{"compound": "Gd₂NH₃", "space_group": "P-3m1", "method": "r²SCAN", "heat of formation [eV atom⁻¹]": -1.05}
{"compound": "GdSc₃(BO₃)₄", "space_group": "R32", "method": "r²SCAN", "heat of formation [eV atom⁻¹]": -3.27}
{"compound": "CuCr3O6", "space_group": "R3", "method": "r2SCAN+U", "heat of formation [eV atom⁻¹]": -1.97}
{"compound": "MnTaF8", "space_group": "Cmmm", "method": "r2SCAN+U+rVV10", "heat of formation [eV atom⁻¹]": -3.14}
{"compound": "V4HO5", "space_group": "P2/c", "method": "r2SCAN+U", "heat of formation [eV atom⁻¹]": -2.06}
{"compound": "FeCo3PtAl3", "space_group": "R-3m", "method": "r²SCAN", "heat of formation [eV atom⁻¹]": -0.55}
{"compound": "InIrS₃", "space_group": "Fddd", "system": "spin-paired calculation", "method": "r²SCAN", "heat of formation [eV atom⁻¹]": -0.58}
{"compound": "K₂Ta₃Cl₉", "space_group": "C2/m", "method": "r2SCAN+rVV10", "heat of formation [eV atom⁻¹]": -1.81}